Computed values

Compound; Symmetry; Case; Functional; Remark; Surface energy [J/m^2]
MoV; P4/nmm, #129; (110) surface, 10.8 Å film; PBEsol; -; 3.01
InIr₂Zr; I4/mmm, #139; (100) surface, 6.4 Å film; PBEsol; -; 2.14
CsLiPbSe2; C2/m; (100) surface, 7.6 Å film; PBEsol; -; 0.07
Pd3CuGa2; P4/mmm; (110) surface, 6.6 Å film; LDA; doubtful: it includes the strain energy of another functional's geometry; 1.38
TiNbMo2N4; P-6m2; (11-20) surface, 4.3 Å film; r2SCAN; -; 2.75
AsMo₂S₂; P2₁/m, #11; (010) surface, 4.7 Å film; PBEsol; -; 1.32
Y2CoZn; Fm-3m; (110) surface, 9.6 Å film; LDA; doubtful: it includes the strain energy of another functional's geometry; 1.24
KTe₂Zr; R3m, #160; (11-20) surface, 4.1 Å film; r2SCAN; doubtful: the cell's symmetry or starting geometry may have kept it from a lower structure; 0.30
Al₃Rh; P6₃/mmc, #194; (0001) surface, 11.6 Å film; r2SCAN+rVV10; doubtful: it includes the strain energy of another functional's geometry; 1.71
AlInPSb; P2₁/m, #11; (001) surface, 9.7 Å film; HSE12+SOC; doubtful: it includes the strain energy of another functional's geometry; 0.30
La₃N₆Ti₂; I4/mmm, #139; (101) surface, 7.7 Å film; HSE06; doubtful: it includes the strain energy of another functional's geometry; 1.19
Ag₃InZn₃; P6₃/m, #176; (0001) surface, 7.0 Å film; r2SCAN; -; 0.76